{"compound": "ZnInGaO4", "space_group": "R3m, No. 160", "system": "Nb_{In}, ordered model, charge +2, no free-carrier scattering, 1e20 defects/cm³, averaged over directions", "method": "HSE06 (partly with r2SCAN force constants) + T-matrix and Boltzmann transport", "remark": "the same calculation in r2SCAN missed its lab check on dopants that give free carriers; the defect's scattering is probably a little low; the change in the bonds probably reaches beyond the atoms calculated; the real, disordered material conducts heat much less well; probably a little high, from the phonon mesh", "relative lowering of the 300 K lattice thermal conductivity [%]": 20, "defect-induced thermal resistivity at 300 K [m K/kW]": 10}
{"compound": "Al2O3 on In3GaZn2O8 (both amorphous)", "system": "Zn atom (bonded to 4 O at 1.92 to 2.09 Å; 2.3 Å from the defect's centre; 1.9 Å into the amorphous In3GaZn2O8 from the interface) at an O vacancy with added 2 H (charge +3; spin moment 1 μB; 1.9 Å into the amorphous In3GaZn2O8 from the interface) in a stack", "method": "r2SCAN ΔSCF on HSE06 geometries", "remark": "atoms' shifts narrowly missed their lab check; one small model of the interface; the mean of any spin-split line; includes a wider rearrangement of the stack; the passivant doesn't stay bonded at the defect", "EB(Zn 2p, with defect) − EB(Zn 2p, same atom without defect) [eV]": 0.91}
{"compound": "amorphous SiO2 with 4.1 OH per nm²", "system": "Mo(CO)6 adsorbed on a full inhibitor layer of benzotriazole (bound by benzotriazole + OH* → C6H4N3* + H2O; 2.1 per nm²), less one molecule per cell,, 1.45 nm² cell", "method": "transition-state theory on HSE06-D3(BJ)//r2SCAN+rVV10", "remark": "not checked against measurements; one patch of a glass that a learned potential made; the reference layer relaxed to a lower form; the slab has a lower form; with estimated vibrations", "Arrhenius activation energy Ea,des for desorption of the intact molecule, T = 250 °C [eV]": 0.55, "150 °C rate constant for desorption as the intact molecule, as log10(k/s⁻¹)": 9.8, "250 °C rate constant for desorption as the intact molecule, as log10(k/s⁻¹)": 11.1, "350 °C rate constant for desorption as the intact molecule, as log10(k/s⁻¹)": 12.0}
{"compound": "amorphous indium gallium zinc oxide with an atomic ratio of In:Ga:Zn = 4:1:1", "system": "In atom (bonded to 6 O at 2.13 to 2.41 Å), defect-free, quenched sample 1", "method": "DFT (r2SCAN)", "remark": "such values missed their lab check, which had only other elements; a learned potential made the glass; the sign means little, as η is near 1", "nuclear quadrupole interaction constant C_Q(¹¹⁵In) [MHz]": 146, "electric field gradient asymmetry parameter": 0.95}
{"compound": "Ta at the Mo(110)/TaN(0001) coincidence interface with N-terminated WC-type TaN", "system": "one solute atom per 1.05 nm², matched at 15:14 surface cells, rotated by 0.4°, TaN strained by 1.4% and -0.7%", "method": "DFT (PBEsol)", "remark": "the same calculation in r2SCAN missed its lab check; an idealized interface, with no sites tried inside the TaN; the fracture surfaces are metastable", "Rice-Wang change in work of separation per solute atom, solute on the Mo fracture surface (negative if embrittling) [eV]": 0.43}
{"compound": "GaN", "space_group": "P63mc", "system": "wurtzite structure, in uniaxial strain normal to (10-10), lateral lattice held", "method": "DFT (r2SCAN)", "remark": "not checked against measurements", "ideal strength under uniaxial strain (first maximum of the true stress) [GPa]": 37.3, "critical engineering strain εc at peak tensile stress [%]": 16.2, "ideal strength σ_max normalised to the longitudinal elastic modulus": 0.103}
{"compound": "bare TiN(100) surface", "system": "N atom (bonded to 2 C) of intact adsorbed 1,2,4-triazole, coverage 0.86 per nm²", "method": "r2SCAN ΔSCF on r2SCAN+rVV10 geometries", "remark": "not checked against measurements", "initial-state part of the N 1s shift (relative to N bonded to 2 C in gaseous triazole, after adding the adsorbate-free surface's work function) [eV]": 0.44}
{"compound": "ordered PbZr0.5Ti0.5O3", "space_group": "R3m, No. 160", "system": "Sb_{Pb}, on the 3a site with 9 O neighbours at a mean 2.77 Å", "method": "hybrid DFT (HSE06)", "remark": "the host's gap is unsure; this method missed its lab check", "(3+/1+) CTL above the VBM [eV]": 0.67, "(3+/1+) CTL below the CBM [eV]": 3.26, "(1+/0) CTL above the VBM [eV]": 3.30, "(1+/0) CTL below the CBM [eV]": 0.63}
{"compound": "complex formation step NH2OH + [In(H2O)6]³⁺ ⇌ [In(NH2OH)(H2O)5]³⁺ + H2O in aqueous medium", "system": "ligand, in any protonation state: hydroxylamine", "method": "PBE0-D3(BJ)/SMD//B3LYP-D4 with 12 explicit outer waters", "remark": "the same calculation in ωB97M-V/SMD missed its lab check; the method's mean absolute error on like measurements is 2.2 log units", "log stability constant (log₁₀ K) at 25 °C": 4.0}
{"compound": "gaseous BF3(NCMe)", "system": "NCMe: acetonitrile", "method": "PBE0-D3(BJ)", "permanent electric dipole moment [D]": 8.72, "energy of the highest occupied molecular orbital [eV]": -10.16, "theoretical E_LUMO − E_HOMO [eV]": 9.30, "zero-point energy (ZPE) [kJ/mol]": 156.1, "standard absolute molar entropy, 298 K [J/(mol K)]": 361, "harmonic vibrational frequency of the most intense IR band [1/cm]": 1292}
{"compound": "clean NiSi(010) surface (indexed in Pnma with b as the shortest axis)", "system": "F atom (in C4F5; bonded to C; F-C 1.42 Å; one of 4 alike) of reacted hexafluorobutadiene (split into C4F5 (on Ni and Si) and F (on Si)), coverage 0.89 per nm²", "method": "r2SCAN+rVV10", "remark": "the thin slab distorts; the surface is metastable, as it has a lower form; other products may be lower", "height above the topmost non-hydrogen atom of the adsorbate-free surface [Å]": 1.8}
{"compound": "polar orthorhombic (Pca21) Hf0.5Zr0.5O2 with Sr on 3.12% of the cation sites and compensating vacancies on 1.56% of the O sites", "system": "(111) film at +2% biaxial strain, one quasi-random Zr16Hf15SrO63 cell", "method": "r2SCAN+rVV10", "effective coordination number of oxygen": 3.3, "mean bond length around O [Å]": 2.146}